First-principles data

| formula | symmetry | functional | result |
|---|---|---|---|
| yttrium zinc germanide (YZn$_2$Ge) | P4/mmm, tetragonal | PET-OMAD-S (machine-learned potential) | Hill-averaged shear modulus G$_H$ 49.31 GPa; Young's modulus (Voigt–Reuss–Hill average) 122.3 GPa; elastic stiffness constant C$_{11}$ 145.4 GPa; elastic stiffness constant C$_{12}$ 62.46 GPa; elastic stiffness constant C$_{13}$ 46.56 GPa; elastic stiffness constant C$_{33}$ 112.3 GPa |
| Hf2ZrN2 | R3m | PET-MAD-S 1.6 (machine-learned potential) | Hill-averaged shear modulus G$_H$ 81.22 GPa; Young's modulus (Voigt–Reuss–Hill average) 211.3 GPa; elastic stiffness constant C$_{11}$ 340.1 GPa; elastic stiffness constant C$_{12}$ 79.47 GPa; elastic stiffness constant C$_{13}$ 97.85 GPa; elastic stiffness constant C$_{33}$ 364.8 GPa |
| PbCd2S2Se | Cmc21 | PET-MAD-S 1.6 (machine-learned potential) | Hill-averaged shear modulus G$_H$ 5.56 GPa; Young's modulus (Voigt–Reuss–Hill average) 16.00 GPa; VRH Poisson's ratio 0.440; longitudinal sound velocity v$_l$ (polycrystalline) 3.061 km s⁻¹; v$_t$ (polycrystal) 1.005 km s⁻¹; Debye temperature from elastic wave velocities 110.9 K |
| cesium lithium cadmium sulfide (CsLiCdS$_2$) | P3m1, trigonal | PET-MAD-S 1.6 (machine-learned potential) | Hill-averaged shear modulus G$_H$ 19.63 GPa; Young's modulus (Voigt–Reuss–Hill average) 49.54 GPa; elastic stiffness constant C$_{11}$ 58.57 GPa; elastic stiffness constant C$_{12}$ 22.57 GPa; elastic stiffness constant C$_{13}$ 19.84 GPa; elastic stiffness constant C$_{33}$ 70.83 GPa |
| Hf2MoAl3 | R-3m | PET-OMat-S (machine-learned potential) | Hill-averaged shear modulus G$_H$ 73.47 GPa; Young's modulus (Voigt–Reuss–Hill average) 185.4 GPa; elastic stiffness constant C$_{11}$ 215.3 GPa; elastic stiffness constant C$_{12}$ 91.62 GPa; elastic stiffness constant C$_{13}$ 78.37 GPa; elastic stiffness constant C$_{33}$ 239.1 GPa |
| ZrHgS2 | R-3m | DFT (PBEsol) | Hill-averaged shear modulus G$_H$ 16.33 GPa; Young's modulus (Voigt–Reuss–Hill average) 40.10 GPa; elastic stiffness constant C$_{11}$ 94.96 GPa; elastic stiffness constant C$_{12}$ 17.75 GPa; elastic stiffness constant C$_{13}$ 2.24 GPa; elastic stiffness constant C$_{33}$ 28.47 GPa |
| cesium platinum fluoride (Cs$_2$PtF$_6$) | Fm-3m, cubic | DFT (PBEsol) | Hill-averaged shear modulus G$_H$ 7.38 GPa; Young's modulus (Voigt–Reuss–Hill average) 19.35 GPa; elastic stiffness constant C$_{11}$ 27.15 GPa; elastic stiffness constant C$_{12}$ 12.07 GPa; elastic stiffness constant C$_{44}$ 7.27 GPa |
| Ba$_4$Cu$_2$Sb$_3$P | Cm, monoclinic | PET-MAD-S 1.6 (machine-learned potential) | Hill-averaged shear modulus G$_H$ 19.86 GPa; Young's modulus (Voigt–Reuss–Hill average) 50.19 GPa; VRH Poisson's ratio 0.264; longitudinal sound velocity v$_l$ (polycrystalline) 3.383 km s⁻¹; v$_t$ (polycrystal) 1.916 km s⁻¹; Debye temperature from elastic wave velocities 197.9 K |
| InAlBSb$_3$ | P3m1, trigonal | MACE-MPA-0 (machine-learned potential) | Hill-averaged shear modulus G$_H$ 20.14 GPa; Young's modulus (Voigt–Reuss–Hill average) 53.70 GPa; elastic stiffness constant C$_{11}$ 74.99 GPa; elastic stiffness constant C$_{12}$ 36.74 GPa; elastic stiffness constant C$_{13}$ 38.60 GPa; elastic stiffness constant C$_{33}$ 113.0 GPa |
| Fe4As3PTe4 | P1 | DFT (PBEsol) | Hill-averaged shear modulus G$_H$ 103.7 GPa; Young's modulus (Voigt–Reuss–Hill average) 246.9 GPa; frequency of the highest optical mode at Γ in the computed cell 405.5 1/cm; energy relative to the composition-weighted average of FePTe and FeAsTe in their P21/c forms 5.218 meV per atom; VRH Poisson's ratio 0.190; longitudinal sound velocity v$_l$ (polycrystalline) 5.812 km s⁻¹ |
| strontium gold copper arsenide (Sr$_2$AuCuAs$_2$) | P-6m2, hexagonal | hybrid DFT (HSE06) | Hill-averaged shear modulus G$_H$ 38.54 GPa; Young's modulus (Voigt–Reuss–Hill average) 95.15 GPa; elastic stiffness constant C$_{11}$ 141.3 GPa; elastic stiffness constant C$_{12}$ 50.78 GPa; elastic stiffness constant C$_{13}$ 24.94 GPa; elastic stiffness constant C$_{33}$ 82.03 GPa |
| Ta3Mo5 | Fmmm | EAM (force field) | Hill-averaged shear modulus G$_H$ 100.7 GPa; Young's modulus (Voigt–Reuss–Hill average) 265.5 GPa; VRH Poisson's ratio 0.318; longitudinal sound velocity v$_l$ (polycrystalline) 5.390 km s⁻¹; v$_t$ (polycrystal) 2.786 km s⁻¹; Debye temperature from elastic wave velocities 365.8 K |